## non-crystalline In–Ga–Zn oxide with [In]:[Ga]:[Zn] = 1:2:1, In atom (neighbours O at 2.03, 2.06, 2.08 and 2.12 Å; nearest metal Zn at 3.11 Å; 2.55 Å from the defect) at an O vacancy (charge +1; the missing O was bonded to 1 In, 1 Ga and 1 Zn; nearest metals Ga at 1.9 Å, Zn at 2.3 Å, In at 2.5 Å, Ga at 3.2 Å and Zn at 3.2 Å)
DFT (r2SCAN) results
remark: not checked against measurements; a learned potential made the glass; this method's Ga and In couplings were 30 to 70% too small in two measured radicals; the isotropic part lacks core polarization; this form is never the stable one in HSE06
isotropic ¹¹⁵In hyperfine coupling: 269 MHz
principal ¹¹⁵In hyperfine value (smallest in size): 263 MHz
principal ¹¹⁵In hyperfine value (middle in size): 264 MHz
principal ¹¹⁵In hyperfine value (largest in size): 279 MHz

## non-crystalline In–Ga–Zn oxide with [In]:[Ga]:[Zn] = 5:1:3, In atom (with a share of the trapped electrons; neighbours O at 2.17, 2.21 and 2.30 Å; nearest metal In at 2.94 Å; 1.35 Å from the defect) at an O vacancy (charge 0; the missing O was bonded to 2 In and 1 Zn; nearest metals In at 1.4 Å, In at 2.1 Å, Zn at 2.2 Å, In at 3.2 Å and Zn at 3.3 Å)
HSE06 ΔSCF on r²SCAN geometries results
remark: not checked against measurements; a learned potential made the glass
core-level In 3d binding-energy shift (relative to its element's mean in the defect-free film): 0.13 eV

## bixbyite In2O3, interstitial K atom (K_i), at the lowest point of the migration energy curve
DFT-PBEsol results
remark: a rival form or path lies close; not checked against measurements
lowest principal value of the elastic dipole (positive if it expands the crystal) (charge +1, Fermi level at the valence band top): 11.6 eV
middle principal value of the elastic dipole (positive if it expands the crystal) (charge +1, Fermi level at the valence band top): 23.9 eV
highest principal value of the elastic dipole (positive if it expands the crystal) (charge +1, Fermi level at the valence band top): 23.9 eV

## bare TiN (100) substrate, surface Ti atom (bonded to 5 N, and to N of the adsorbate; 0.2 Å above the adsorbate-free surface's top heavy atom) beside the adsorbed product of the step Hf(NEtMe)4 → Hf(NEtMe)3* + NEtMe*, coverage = 0.86/nm2
PBEsol ΔSCF on r²SCAN+rVV10 geometries results
remark: its lab check passed, but had no case like this; the product may have lower forms
core-level Ti 2p3/2 binding-energy shift (relative to the substrate's own line): 0.41 eV

## otherwise H-passivated Si(001)-2×1 surface, reaction CH3* + H* → CH4(g) (recombinative desorption) at facing atoms of two dimer rows (Ge-CH3 and Ge-H), cell cross-section 2.36 nm² parallel to the surface
HSE06-D3(BJ)//r²SCAN+rVV10 results
remark: not checked against measurements; a state with two lone dangling bonds may have a lower, spin-polarized form
reaction energy (to the separated products): 1.41 eV
reaction energy (to the adsorbed products, before desorption): 1.24 eV
desorption energy of the gaseous product: 0.18 eV

## reaction Ni(Cp)* → Ni* + (Cp)* on Ni-terminated δ-Ni2Si(100) (axes b < a < c)
RPBE//rev-vdW-DF2 results
remark: this method puts whole depositions too far uphill
reaction energy (each species adsorbed separately): 0.31 eV

## (101) surface of α-cristobalite SiO2 with 4.9 Q³ silanols/nm², band of the O-H stretch of weakly hydrogen-bonded OH bonded to Si (the higher in wavenumber of 2 such; 4 modes per cell) at the reacting site after the step O-H* + MoOCl4 → O-MoOCl3* + HCl, cell covering 1.6 square nanometres
r²SCAN+rVV10 results
remark: such values missed their lab check in r2SCAN+rVV10; the product may have lower forms; rough for a hydrogen-bonded group
anharmonic wavenumber (Morse estimate): 3555 cm-1

## the gas-phase dissociative ionization e⁻ + NEt3 → CH3CH2N(CH2)CH2CH3 + CH3⁺ + 2 e⁻, parent molecule: triethylamine
ωB97M-V//ωB97X-D3(BJ) results
thermochemical threshold energy at 0 K: 13.09 eV

## amorphous In-Ga-Zn oxide (In:Ga:Zn = 10:1:1), In atom (bonded to 5 O; to 6 O without the defect; 3.89 Å from the defect) at an O vacancy holding two H (charge 0; as two H on metals; the missing O was bonded to 3 In and 1 Zn; nearest metals In at 2.1 Å, In at 2.2 Å, Zn at 2.3 Å, In at 3.1 Å and In at 3.2 Å)
DFT (r2SCAN) results
remark: not checked against measurements; a learned potential made the glass; with the core hole its sign may differ
initial-state In 1s binding-energy shift (relative to its element's mean in the defect-free film): -0.17 eV
initial-state In 1s binding-energy shift (relative to the same atom without the defect): -0.16 eV

## gas-phase dissociation AlH(SMe) → AlH + SMe
r²SCAN-D4//ωB97X-D3(BJ) results
remark: not checked against measurements
bond dissociation energy at 0 K: 2.66 eV

## adsorbed SiH2Cl2 on Si/Ti-terminated Ti5Si3(0001)
detailed balance with unit sticking on RPBE//rev-vdW-DF2 results
remark: the same calculation in rev-vdW-DF2 missed its lab check on binding energies; its magnetic state may differ from rev-vdW-DF2's; the program warned about an electronic state; some starts fell apart, so it may be short-lived
log10 of the desorption rate constant in s⁻¹ (200 °C): -0.1
log10 of the desorption rate constant in s⁻¹ (300 °C): 2.9
log10 of the desorption rate constant in s⁻¹ (400 °C): 5.0

## amorphous InZnO_x (In/Zn = 1/3), O atom (bonded to 1 In and 3 Zn; 2.87 Å from the defect) at interstitial H (charge +1; as a hydroxyl; nearest metals Zn at 2.4 Å, Zn at 2.4 Å, Zn at 2.4 Å, In at 2.5 Å and In at 2.7 Å)
HSE06 on r²SCAN geometries results
remark: such values missed their lab check; a learned potential made the glass
quadrupole coupling C_Q of ¹⁷O: -2.74 MHz